Calculated properties

Cd3Mg2Se4Te (#44) / SevenNet-l3i5+D3(BJ) (machine-learned potential) / formation energy -0.77 eV/atom
CrTi2NbN4 (#8), 120° spin-spiral state / BLYP / magnetic moment 0.00 μB/atom
KAgC2N2 (#166) / r2SCAN / density 2.382 g/cm³ / mean distance to the nearest neighbour 1.587 Å / lattice constant a 4.122 Å / lattice constant c 28.29 Å / mean distance from the K site to its 6 nearest neighbours 2.824 Å [measured: KAgC2N2 (trigonal (F5_10), P-31c): density 2.364 g/cm³]
Cu2In (#12) / r2SCAN / density of states within about 0.2 eV of the Fermi level 0.232 states/eV per atom / energy relative to the P63/mmc structure -10.53 meV/atom